First-principles data

Zn4Ge4Te3Se (space group P3m1) | DFT-LDA (remark: doubtful: the cell and its end members may not have kept one structure) | energy of mixing from ZnGeTe and ZnGeSe in the P3m1 structure 9.046 meV/atom